Compound	Symmetry	System	Method	Result
AlB3N2As2	P3m1	on the lattice of AlB3N2P2	r2SCAN+rVV10	mean distance to the nearest neighbour 1.890 Å; mean distance from the As site to its first shell of neighbours 2.617 Å
NiCu	R-3m	on the lattice of PtCu	DFT (PBE)	mean distance to the nearest neighbour 2.677 Å; mean distance from the Ni site to its 12 nearest neighbours 2.709 Å